Q: What does DFT-r2SCAN give for cubic CsLiSO4 [F-43m]?
A: The formation energy is -2.0 eV atom⁻¹.

Task: estimate the DFT-HSE06 result for orthorhombic MgCuAs (magnesium copper arsenide) [Pnma].
Answer: formation energy -0.5 eV atom⁻¹

Task: estimate the rev-vdW-DF2 result for rhombohedral Pb2TeBr2 [R-3m].
Answer: formation energy -0.7 eV atom⁻¹

Task: estimate the DFT-PBEsol result for trigonal RaBa3Ta2O9 (radium barium tantalum oxide) [P3].
Answer: formation energy -3.0 eV atom⁻¹